Computed values

Q: What does r2SCAN, harmonic give for IrSi3As3 (space group Cm)?
A: The lowest optical phonon at Γ (negative if imaginary) by r2SCAN is 151 cm⁻¹, the highest phonon at Γ without the LO shift by r2SCAN is 471 cm⁻¹, the lowest phonon among the waves that double the cell (negative if imaginary) by r2SCAN is 87 cm⁻¹, the most imaginary phonon (negative, or 0 if there is none) by r2SCAN is 0 cm⁻¹, the top of the phonon spectrum by r2SCAN is 480 cm⁻¹ and the mean phonon frequency by r2SCAN is 258 cm⁻¹.

Task: estimate the r2SCAN, harmonic result for AlTi2O4N (space group Cmcm).
Answer: lowest optical phonon at Γ (negative if imaginary) by r2SCAN 93 cm⁻¹, highest phonon at Γ without the LO shift by r2SCAN 838 cm⁻¹, lowest frequency by r2SCAN among the waves that double the primitive cell (negative if imaginary) 68 cm⁻¹, most imaginary phonon (negative, or 0 if there is none) by r2SCAN -35 cm⁻¹ and top of the phonon spectrum by r2SCAN 931 cm⁻¹

Task: estimate the r2SCAN, harmonic result for Sc6Zr2N7 (space group Fm-3m) (element: Zr).
Answer: lowest optical phonon at Γ (negative if imaginary) by r2SCAN 176 cm⁻¹, highest phonon at Γ without the LO shift by r2SCAN 634 cm⁻¹, lowest phonon among the waves that double the cell (negative if imaginary) by r2SCAN 137 cm⁻¹, most imaginary phonon (negative, or 0 if there is none) by r2SCAN 0 cm⁻¹, top of the phonon spectrum by r2SCAN 634 cm⁻¹ and mean phonon frequency by r2SCAN 359 cm⁻¹

Task: estimate the r2SCAN, harmonic result for Hf2CN (space group R-3m).
Answer: lowest optical phonon at Γ (negative if imaginary) by r2SCAN 122 cm⁻¹, highest phonon at Γ without the LO shift by r2SCAN 660 cm⁻¹, lowest phonon among the waves that double the cell (negative if imaginary) by r2SCAN 87 cm⁻¹, most imaginary phonon (negative, or 0 if there is none) by r2SCAN 0 cm⁻¹, top of the phonon spectrum by r2SCAN 674 cm⁻¹ and mean phonon frequency by r2SCAN 343 cm⁻¹

Q: What does harmonic phonons (r2SCAN, with PBEsol+U's Born charges) give for Li13Ni6Ge5O21F3 (space group Cm)?
A: The lowest optical phonon at Γ (negative if imaginary) by r2SCAN is 55 cm⁻¹, the highest phonon at Γ without the LO shift by r2SCAN is 719 cm⁻¹, the lowest phonon among the waves that double the cell (negative if imaginary) by r2SCAN is 26 cm⁻¹, the most imaginary phonon (negative, or 0 if there is none) by r2SCAN is 0 cm⁻¹, the top of the phonon spectrum by r2SCAN is 724 cm⁻¹ and the mean phonon frequency by r2SCAN is 375 cm⁻¹.

Q: What does r2SCAN+rVV10, harmonic give for AgInS2 (space group P3m1) (element: Ag)?
A: The lowest optical phonon at Γ (negative if imaginary) by r2SCAN is 50 cm⁻¹, the highest phonon at Γ without the LO shift by r2SCAN is 344 cm⁻¹, the lowest phonon among the waves that double the cell (negative if imaginary) by r2SCAN is 12 cm⁻¹, the most imaginary phonon (negative, or 0 if there is none) by r2SCAN is 0 cm⁻¹, the top of the phonon spectrum by r2SCAN is 354 cm⁻¹ and the mean phonon frequency by r2SCAN is 163 cm⁻¹.

Q: What does r2SCAN, harmonic give for LiTl2GaF6 (space group Fm-3m) (element: Li)?
A: The lowest optical phonon at Γ (negative if imaginary) by r2SCAN is 62 cm⁻¹, the highest phonon at Γ without the LO shift by r2SCAN is 496 cm⁻¹, the lowest phonon among the waves that double the cell (negative if imaginary) by r2SCAN is 17 cm⁻¹ and the top of the phonon spectrum by r2SCAN is 496 cm⁻¹.

Q: What does r2SCAN, harmonic give for Ba12Hf6Zr5TiO36 (space group Pmmm)?
A: The lowest optical phonon at Γ (negative if imaginary) by r2SCAN is 64 cm⁻¹, the highest phonon at Γ without the LO shift by r2SCAN is 811 cm⁻¹, the lowest phonon among the waves that double the cell (negative if imaginary) by r2SCAN is 43 cm⁻¹, the most imaginary phonon (negative, or 0 if there is none) by r2SCAN is 0 cm⁻¹, the top of the phonon spectrum by r2SCAN is 814 cm⁻¹ and the mean phonon frequency by r2SCAN is 282 cm⁻¹.

Q: What does r2SCAN+rVV10, harmonic give for SiTe2 (space group P63/mmc)?
A: The lowest optical phonon at Γ (negative if imaginary) by r2SCAN is -76 cm⁻¹, the highest phonon at Γ without the LO shift by r2SCAN is 266 cm⁻¹, the lowest phonon among the waves that double the cell (negative if imaginary) by r2SCAN is -33 cm⁻¹, the frequency of the most imaginary phonon by r2SCAN with dispersion forces (negative, or 0 if there is none) is -76 cm⁻¹ and the top of the phonon spectrum by r2SCAN is 266 cm⁻¹.

Q: What does harmonic phonons (r2SCAN, with PBEsol+U's Born charges) give for MgNi3O4 (space group Pm-3m)?
A: The lowest optical phonon at Γ (negative if imaginary) by r2SCAN is 181 cm⁻¹, the highest phonon at Γ without the LO shift by r2SCAN is 508 cm⁻¹, the lowest phonon among the waves that double the cell (negative if imaginary) by r2SCAN is 138 cm⁻¹, the most imaginary phonon (negative, or 0 if there is none) by r2SCAN is 0 cm⁻¹, the top of the phonon spectrum by r2SCAN is 607 cm⁻¹ and the mean phonon frequency by r2SCAN is 340 cm⁻¹.

Q: What does r2SCAN, harmonic give for TlPbIn6O12 (space group R-3)?
A: The lowest optical phonon at Γ (negative if imaginary) by r2SCAN is 70 cm⁻¹, the highest phonon at Γ without the LO shift by r2SCAN is 555 cm⁻¹, the lowest phonon among the waves that double the cell (negative if imaginary) by r2SCAN is -75 cm⁻¹, the most imaginary phonon (negative, or 0 if there is none) by r2SCAN is -75 cm⁻¹ and the top of the phonon spectrum by r2SCAN is 585 cm⁻¹.

Q: What does r2SCAN, harmonic give for MoZn5 (space group P-3m1) (element: Zn)?
A: The lowest optical phonon at Γ (negative if imaginary) by r2SCAN is 70 cm⁻¹, the highest phonon at Γ without the LO shift by r2SCAN is 245 cm⁻¹, the lowest phonon among the waves that double the cell (negative if imaginary) by r2SCAN is 52 cm⁻¹, the most imaginary phonon (negative, or 0 if there is none) by r2SCAN is 0 cm⁻¹, the top of the phonon spectrum by r2SCAN is 258 cm⁻¹ and the mean phonon frequency by r2SCAN is 152 cm⁻¹.